Simulation summary

Calculations on the CH3C(O)2CHC(CH3)O* fragmentation step giving CH3C(CH)O* + CH3C(O)O* on an Ni(111) slab with RPBE//rev-vdW-DF2 yield an activation barrier from the adsorbed reactant of 0.18 eV.
Calculations on the reaction AlClI* → AlCl* + I* on Al/Co-terminated CoAl(110) with rev-vdW-DF2 (remark: this method missed its lab check; a bond is so stretched that an adsorbate may be little more than its pieces) yield an activation barrier from the adsorbed reactant of 0.20 eV.
Calculations on Mo(CO)6* dissociation into Mo(CO)5* and CO* on O-precovered Mo(110) (11.4 O/nm²) (1.75 nm² cell) with RPBE//rev-vdW-DF2 (remark: the layer rearranges into a higher form than its reference, and a lower one may exist; the layer has a lower arrangement that the search missed; the reactant is unbound in this method, so this means little) yield an activation barrier from the adsorbed reactant of 0.55 eV.
With r2SCAN+rVV10//rev-vdW-DF2, we obtain for hydrogen loss from adsorbed CH2CH (CH2CH* → CH2C* + H*) on the Ni/Si-terminated NiSi(010) slab with bulk axes b < a < c (remark: the same calculation in rev-vdW-DF2 missed its lab check; the barrier may be too low, as DFT didn't follow the whole path) an activation barrier from the adsorbed reactant of 1.04 eV.